Calculated properties

Formula, Case, Theory, Remark, Result
"Si vacancy close to the SiO₂/4H-SiC interface, SiO₂ covering both polar faces of the 4H-SiC", "0.7 Å into the 4H-SiC from interface 1, the Si face, (0001), of 4H-SiC against SiO2, at a site bonded to 3 C + 1 O", HISS, one site in one model; the defect moves or rebonds away from this site; includes a wider rearrangement of the stack; not converged with the cell's size; the same calculation in HSE06 missed its lab check, (0/-2) charge transition level above the VBM of 4H-SiC 2.56 eV
amorphous SiO₂ with 4.1 OH/nm², "reaction O-H* + SiH(NMe2)3 → O-SiH(NMe2)2* + HNMe2 (SiH(NMe2)3 = tris(dimethylamino)silane) at a full inhibitor layer of (dimethylamino)trimethylsilane (bound by SiMe3(NMe2) + H* → SiC3H9* + C2H7N; 2.8 per nm²), less one molecule per cell,, 1.45 nm² cell", HSE06-D3(BJ)//r2SCAN+rVV10, not checked against measurements; one patch of a glass that a learned potential made; the by-product is still bonded; the slab has a lower form, ΔE_rxn from separated reactants to the byproduct-bound intermediate 0.02 eV